With rev-vdW-DF2, we obtain for the (100) surface of ZnMg2N2 (C2/m) (slab thickness = 9.3 Å) (remark: doubtful: it includes the strain energy of another functional's geometry) a surface energy σ of 1.16 J/m^2.
Calculations on the (100) surface of Nb5Ti (Cmmm) (slab thickness = 4.6 Å) with HSE06 (remark: doubtful: it includes the strain energy of another functional's geometry) yield a surface energy σ of 2.19 J/m^2.
With PBEsol, we obtain for the (001) surface of FeB-type hafnium monosilicide (slab thickness = 10.4 Å) a surface energy σ of 2.58 J/m^2.
Calculations on the (110) surface of inverse Heusler Mn2CoGe (F-43m) (8.0 Å film) with r²SCAN (remark: doubtful: it includes the strain energy of another functional's geometry) yield a surface energy σ of 1.00 J/m^2.